First-principles data

PbTiO$_3$/YGaO$_3$ heterojunction on LSAT(001) by a dielectric-dependent hybrid with spin–orbit coupling → hole barrier from the first layer into the second 1.60 eV, theoretical first layer's gap 2.30 eV, theoretical second layer's gap 6.21 eV
ZnSe/AlAs$_{1-x}$P$_x$ (x = 0.5) heterojunction on GaAs$_{0.6}$P$_{0.4}$(110) by HSE06 with spin–orbit coupling → hole barrier from the first layer into the second -0.198 eV, theoretical first layer's gap 2.33 eV, theoretical second layer's gap 2.06 eV